Q: What does HSE give for orthorhombic In2Al2NSb3 in Pmm2?
A: The calculated VBM–CBM gap is 0.0 eV.

Q: What does rMGGAC give for orthorhombic LiSb3O4Cl2 in Amm2?
A: The calculated VBM–CBM gap is 2.4 eV.